Calculated properties

CHGNet 0.3.0 (machine-learned potential) run on Al3GaN4 (space group P3m1), at 1.5 GPa finished: mean atomic volume = 10.8 Å³ per atom
MACE-MPA-0 (machine-learned potential) run on Fe3Mn (space group Pm-3m) finished: lowest optical-branch frequency at the BZ center (negative for an imaginary mode) = 131.2 cm-1